Task: estimate the DFT (r2SCAN) result for OsCr2O6 (P42/mnm, No. 136).
Answer: bulk modulus B_0 242 GPa